Simulation summary

[PBE0@PBE] cubic diamond (carbon), (110) slab, H-passivated thin film, t = 5.1 Å: calculated band gap = 3.87 eV; vs experimental value: bulk C (diamond, Fd-3m): band gap 5.33 eV (298 K)
[DFT-PBE] trigonal MgSiN2 (magnesium silicon nitride) in P3m1: volume = 11.2 Å³/atom
[rSCAN] cubic Al4AsP3 in P-43m (remark: doubtful: it includes the strain energy of another functional's geometry): energy of formation = -0.74 eV/atom
[DFT-PBEsol] Ta3NbC4 in Pmmm, neutral C vacancy (site 1 of 3), 32-atom cell, from the pure elements: defect formation energy = 0.59 eV
[DFT (LDA)] cotunnite-type thorium disulfide, (001) slab, film 8.6 angstroms in thickness (remark: doubtful: it includes the strain energy of another functional's geometry): surface energy = 0.87 J/m2
[PET-OMat-S (machine-learned potential)] monoclinic NbTa2Ge3Si3 in C2 (remark: without LO-TO splitting): top optical phonon = 360 cm-1
[DFT-PBE] PbFCl-type zirconium oxysulfide, neutral S vacancy, 24-site supercell: mean outward shift of the defect site's first shell of neighbours = -0.033 Å, largest shift of a host atom = 0.087 Å
[PBE0@PBE] monoclinic HfZrO4 (HZO) in P2_1/m: calculated smallest direct gap = 7.069 eV
[rev-vdW-DF2] TiMoSi2, (100) film, about 8 Å thick (on the ordered crystal's own axes), with Ta for the outermost Ti: work function = 4.73 eV
[PET-OMat-S (machine-learned potential)] orthorhombic PtTiSi in Pnma, (010) slab, film 3.8 angstroms in thickness: surface energy = 2.04 J/m2
[DFT (LDA)] trigonal AlIn2P2As in P3m1, (11-20) slab, film 6.1 angstroms in thickness: electron affinity = 4.98 eV
[PET-MAD-S 1.6 (machine-learned potential)] orthorhombic Al3Mg in Cmmm, Si at the Al position (next to 8 Al and 4 Mg), site fraction 1/24: substitution energy = 0.44 eV
[PBE0@PBE] cubic TlCl (thallium chloride) in Fm-3m, (001) slab, film 13.1 angstroms in thickness: calculated band gap = 4.62 eV; vs experimental value: bulk TlCl (CsCl structure, Pm-3m): band gap 3.25 eV (4.2 K, indirect, X6+ to R6-)
[DFT-PBEsol] monoclinic Al3Ga3NP5 in Cm, neutral antisite P on the Ga sublattice (next to 2 N and 2 P), 36-atom cell, chemical potentials of the pure elements (remark: doubtful: it includes the strain energy of another functional's geometry): defect formation energy = 1.47 eV
[HSE03] orthorhombic Rb2TeBr3Cl3 in Fmm2 (remark: doubtful: it includes the strain energy of another functional's geometry): energy of mixing from Rb2TeCl6 and Rb2TeBr6 in the Fm-3m structure = 3.688 meV/atom
[r2SCAN+SOC] hexagonal AlSrGe in P-6m2, (11-20) slab, film 12.9 angstroms in thickness: density of states within about 0.2 eV of the Fermi level = 0.319 states/eV per atom
[DFT-PBE] tetragonal CuO (cupric oxide) in P4_2/mmc, (101) slab, film 5.0 angstroms in thickness: work function = 5.65 eV; vs experimental value: CuO (C2/c): work function 5.34 eV (photoemission)
[DFT-r2SCAN] Co2NiSi6 in I4/mmm: lattice constant a = 3.766 Å, lattice constant c = 15.99 Å, density = 5.054 g/cm³, mean distance to the nearest neighbour = 2.293 Å, shortest distance between two atoms = 2.280 Å
[DFT-PBEsol] cubic Au3Cr in Pm-3m, (111) slab, film 7.0 angstroms in thickness (remark: doubtful): density of states within about 0.2 eV of the Fermi level = 0.570 states/eV per atom
[DFT-PBEsol] InBP2 in R3m: volume = 17.9 Å³/atom
[PET-OMat-S (machine-learned potential)] rhombohedral Sb in R-3m, (0001) surface, 18.4 Å film: surface energy = 0.19 J/m2
[DFT-PBEsol] beta-Sn3N4 in P63/m (remark: doubtful: the gap is so narrow that the bands may be crossed or inverted): calculated band gap = 0.10 eV; vs experimental value: Sn3N4 (γ, spinel, Fd-3m): band gap 1.55 eV
[DFT-PBEsol] trigonal AlInSb2 in P3m1, Ge at the Al position, 1-in-9 doping, with -1% equibiaxial strain parallel to (0001) (remark: doubtful): net spin moment of the cell = 0.382 μB, largest spin moment on one atom = 0.039 μB
[SevenNet-0+D3(BJ) (machine-learned potential)] tetragonal SnHf2SiO8 in I-4m2: elastic constant C44 = 42.98 GPa, Poisson's ratio (Hill average) = 0.353, longitudinal speed of sound in a polycrystal = 6.278 km/s, transverse speed of sound in a polycrystal = 2.995 km/s, elastic Debye temperature = 438.1 K
[RPBE] antifluorite Li2S in Fm-3m, (110) surface, 8.1 Å film (remark: doubtful: it includes the strain energy of another functional's geometry): surface energy = 0.53 J/m2
[SevenNet-0 (machine-learned potential)] trigonal ZnHgS2 in P3m1, (11-20) slab, film 7.9 angstroms in thickness: surface energy = 0.18 J/m2
[PBEsol+D3] orthorhombic LiNaH4N2 in Fdd2: volume = 8.4 Å³/atom
[DFT-PBE] tetragonal InAlSc8N10 in P4/m (remark: doubtful: it includes the strain energy of another functional's geometry): energy of mixing from Sc4InN5 and Sc4AlN5 in the I4/m structure = 10.58 meV/atom
[PET-OMat-S+D3(BJ) (machine-learned potential)] tetragonal BeLiP in P4/nmm, neutral P vacancy, 48-atom cell, chemical potentials of the pure elements: defect formation energy = 3.03 eV
[DFT-PBE] rhombohedral NiRu in R-3m, (10-10) slab, film 6.0 angstroms in thickness: work function = 4.78 eV
[PBE+D3] GaSe, sheet: calculated widest gap near the Fermi level = 1.892 eV, calculated gap between filled and empty levels = 1.892 eV
[DFT-PBE] InGa2Al3N6 in P3m1, neutral Al interstitial, 48-atom cell: net spin moment of the cell = 1 μB, largest spin moment on one atom = 0.103 μB